Calculated properties

Q: What does DFT (r2SCAN) give for Y-site Al neighboring the O self-interstitial (Al_Y–O_i) in cubic yttrium oxide (Ia-3) (charge -2, on the Y site with 6 O at 2.25 to 2.33 Å, atom: O with 1 Al at 1.75 Å and 3 Y at 2.21 to 2.22 Å, part of the defect)?
A: The Bader charge of O (ground state) is -1.50 e and the change in the Bader charge of O (from the perfect crystal) is -0.03 e.